Ca₂AgZn (P4/mmm); PBEsol; lowest q = 0 optical phonon frequency ν_opt (minus sign if imaginary): 39.46 cm^-1; ρab (phonon-limited, 300 K): 14.16 uOhm cm; phonon contribution to the c-axis resistivity at room temperature: 14.31 uOhm cm; electron-phonon mass enhancement parameter λ: 0.400; 300 K electron mean free path: 7.500 nm
Mn (R-3m), -2% biaxial strain in the (0001) plane; MEAM (force field); lowest q = 0 optical phonon frequency ν_opt (minus sign if imaginary): 73.65 cm^-1